Within ωB97M-V//ωB97X-D3(BJ), the gas-phase dissociative ionization e⁻ + MgH(NMe2) → MgH + NMe2⁺ + 2 e⁻ (remark: not checked against measurements; a ground state's spin is unsure; the ion is taken intact, though it has a lower isomer) is found to have a reaction threshold energy from thermochemistry at 0 K of 11.78 eV. Within B2GP-PLYP-D3(BJ)//ωB97X-D3(BJ), the gas-phase ion-pair formation e⁻ + Si(NMe2)3 → Si(NMe2)2⁺ + NMe2⁻ + e⁻ (remark: not checked against measurements) is found to have a reaction threshold energy from thermochemistry at 0 K of 8.94 eV. Within PBEsol ΔSCF on HSE06 geometries, an O atom (bonded to 1 Si at 1.59 Å and 1 Hf at 1.95 Å with an angle of 122°; 1.0 Å into the amorphous HfO2 from the SiO2/HfO2 interface nearest the channel's lower face) in a stack of Al-doped HfO2/SiO2 on Si(001) (remark: atoms' shifts narrowly missed their lab check; one small model of the interface; a final state kept from drawing electrons into an empty level; includes this model's interface dipole) is found to have an O 1s photoelectron peak shift in binding energy, zeroed at the mean line within the amorphous SiO2 film on the channel's upper side of -0.63 eV, an initial-state contribution to the O 1s core-level shift relative to the mean line position inside the amorphous SiO2 on the upper face of the channel of 0.08 eV and a final-state term of ΔBE(O 1s) vs. avg. BE inside a-SiO2 on the channel's top side of -0.71 eV. MoO2Cl2 adsorbed on a full inhibitor layer of acetylacetone (enol) (bound by Hacac + OH* → C5H7O2* + H2O; 3.0 per nm²) on hydroxylated monoclinic ZrO2 (-111) surface with a bridging OH density of 4.5 nm⁻² (1.33 nm² cell, gas at 10 Pa) was studied in transition-state theory on ωB97M-V//r2SCAN+rVV10 (remark: not checked against measurements; with estimated vibrations), where its log10 of the equilibrium fractional coverage by the intact molecule at 400 °C, ignoring reactions equals -7.5. Within ωB97M-V//PBE0-D3(BJ), the gas-phase reaction Zn(acac)2(C2H4) → Zn(acac)2 + C2H4 (acac: acetylacetonato) (remark: not checked against measurements; a ligand is only loosely held) is found to have a BDE at 298 K of 12.5 kJ/mol, a free energy change ΔG for the reaction at 298 K, 1 bar of -21 kJ/mol, a free energy change ΔG for the reaction at 500 K, 1 bar of -48 kJ/mol and a free energy change ΔG for the reaction at 700 K, 1 bar of -75 kJ/mol. Within harmonic transition-state theory on optB88-vdW//rev-vdW-DF2, SiCl2I* decomposition to SiCl2* + I* on the Si termination of C49-TiSi2(021) in the a < c < b cell setting (remark: the same calculation in rev-vdW-DF2 missed its lab check on barriers; the surface itself rearranges; a bond is so stretched that an adsorbate may be little more than its pieces) is found to have a decadic logarithm of the forward rate coefficient in s⁻¹ at 200 °C of 9.4, a decadic logarithm of the forward rate coefficient in s⁻¹ at 300 °C of 10.1 and a decadic logarithm of the forward rate coefficient in s⁻¹ at 400 °C of 10.6. Within r2SCAN with semicore states, the 96 O atoms in amorphous InGaZnO4 (cooled at 3 K/ps) (defect-free, quenched sample 4) (remark: such values missed their lab check; a learned potential made the glass) is found to have an all-site mean magnitude of C_Q (e²qQ/h) for ¹⁷O of 3.59 MHz, an average absolute ¹⁷O NQCC (C_Q) across the 44 sites bonded to 3 metal cations of 4.84 MHz and an average absolute ¹⁷O NQCC (C_Q) across the 51 sites bonded to 4 metal cations of 2.53 MHz. Within DFT-r2SCAN, a Si dangling bond (backed by one Ge, one O and one Si) near the interface of HfO2/SiO2 on Si0.75Ge0.25(001) strained to Si (0.6 Å into the Si0.75Ge0.25 from interface 1, the upper (001) face of Si0.75Ge0.25 against SiO2, total charge 0, reaction: Si-H + HF → Si-F + H2) (remark: one path at one site in one model; not checked against measurements) is found to have an IS energy vs. isolated neutral passivated site + HF(g) of 0.45 eV, an ETS − [E(neutral passivated site) + E(HF, gas)] of 1.20 eV, a final-state energy relative to the isolated neutral passivated site and gas-phase HF of -1.16 eV and a total-energy change from separated reactants to separated products of -1.25 eV.